Simulation summary

Formula  Case  Functional  Remark  VRH bulk modulus [GPa]  Hill average of the shear modulus, μ$_H$ [GPa]
P42/nmc tetragonal Hf$_{0.5}$Zr$_{0.5}$O$_2$:N (9.38% of anion sites) with charge-compensating V_O (4.69% of O sites)  stress-free, Hf$_{16}$Zr$_{16}$O$_{55}$N$_6$ SQS supercell, one configuration  r2SCAN+rVV10  not checked against measurements  201  78
polar Pca2₁ Hf$_{0.5}$Zr$_{0.5}$O$_2$ containing Ba on 9.38% of cation sites together with compensating O-site vacancies on 4.69% of O sites  stress-free, Zr$_{15}$Hf$_{14}$Ba$_3$O$_{61}$ SQS supercell, one configuration  LDA  not checked against measurements; a more distorted form of the stress-free polar phase is lower  188  73